Calculated properties

crystal	symmetry	system	method	result
Li$_5$NaS$_6$	R32	-	SevenNet-0 (machine-learned potential)	formation energy -0.90 eV/atom
moganite (O$_2$Si)	C2/c	(010) biaxial strain, ε = -1.6%	r2SCAN meta-GGA	longest distance from O to its first shell of neighbours 1.621 Å; strain normal to the (010) plane 0.091 %